compound, space group, functional, heat of formation [eV per atom]
SrTeF6, Fm-3m, DFT (PBEsol), -2.79
PtPd2Ga, Fmmm, r2SCAN+SOC, -0.48